Calculated properties

With r2SCAN meta-GGA, we obtain for Rb2LaBiTe4 in P2/m (at 1 GPa) (remark: doubtful) a conduction-band effective mass of 0.29 m0.
With rev-vdW-DF2, we obtain for W2TaS4Te2 in P3m1 a formation energy per atom of -0.65 eV per atom.
Calculations on Pt7AuSn in Imm2 with DFT (PBEsol) yield an atomic volume of 15.7 Å3/atom.
With DFT (PBEsol), we obtain for chalcopyrite copper gallium sulfide (-3.6% (110) biaxial strain, out-of-plane dimension fixed) a strain energy of 36.21 meV/atom and an average of the two in-plane principal stresses (tension taken as positive) of -8.802 GPa.
Calculations on AgTeS2 in #31 (4 GPa) with DFT (PBEsol) yield a D(E) averaged from about 0.2 eV below to about 0.2 eV above E_F of 0.269 states/eV per atom.
With Stillinger-Weber (force field), we obtain for Cd2Zn3SSe4 in R3m a lowest ω_opt(Γ) (< 0 if imaginary) of 40.58 cm-1.
With MS-PBEl, we obtain for TaW4Mo5 in #123 (remark: doubtful: the k-mesh, or the interpolation on it, may be too coarse) a D(E) averaged from about 0.2 eV below to about 0.2 eV above E_F of 0.595 states/eV per atom.
Calculations on In3Al2As5 in #12 with r2SCAN meta-GGA yield a calculated band gap E_g of 0.00 eV.
Calculations on CrSeBr (chromium selenide bromide) in #12 (two-up, one-down spin sequence) with DFT (PBEsol) yield a net magnetic moment μ of 0.33 μ_B/atom.
With DFT (PBEsol), we obtain for Sc4FeAl3 in #123 (+2.4% (001) biaxial strain, out-of-plane dimension fixed) (remark: doubtful) a strain energy of 12.74 meV/atom.
With r2SCAN meta-GGA, we obtain for Co5RuCu in #107 a net magnetic moment μ of 1.29 μ_B/atom.
Calculations on Pb3Mg2Se5 in R-3m (-1% biaxial strain in the (11-20) plane) with DFT-LDA yield a calculated band gap E_g of 0.33 eV.